{"compound": "trigonal ZrMoSeTe3", "space_group": "P3m1, #156", "method": "OFR2", "density of states within about 0.4 eV of the Fermi energy [states/eV per atom]": 0.360}